{"formula": "non-crystalline InGaZnO4", "case": "O atom (neighbours Ga at 1.85 Å (which has 4 O), Zn at 2.05 Å (5 O), In at 2.16 Å (5 O), Zn at 2.23 Å (4 O)), pristine structure from quench run 4, 1 eV line broadening, absolute energy scale set by the measured peak of ZnO", "xc": "r2SCAN with a full core hole", "remark": "such values missed their lab check; a learned potential made the glass", "E_onset (O K-edge, σ = 0.25 Mb) [eV]": 532.32, "E_centroid (O K-edge XAS, 528–548 eV) [eV]": 538.30, "X-ray absorption peak energy E_p (O K edge, 1st of 2 peaks) [eV]": 534.8, "O K-edge absorption peak energy (2nd of 2 peaks) [eV]": 542.3}